monoclinic Nb2Ru7Al5 (No. 10), neutral vacancy on the Ru sublattice (VRu) (site 1 of 4), 28-atom supercell, referenced to the pure elements | SCAN (remark: doubtful: it includes the strain energy of another functional's geometry) | formation energy 2.08 eV
ErCuSi (P63/mmc), neutral Si-on-Cu antisite, 24-atom cell, from the pure elements | HSE06 (remark: doubtful: it includes the strain energy of another functional's geometry) | formation energy 1.05 eV
Sc2Ga2Al (P4/mbm), neutral Al vacancy, 30-atom cell, from the pure elements | HSE06 (remark: doubtful: it includes the strain energy of another functional's geometry) | formation energy 2.09 eV
tetragonal Ca2Cu3InGa4 (No. 115), neutral In antisite on the Ca site (InCa), 30-atom supercell, referenced to the pure elements | PBEsol | formation energy 2.25 eV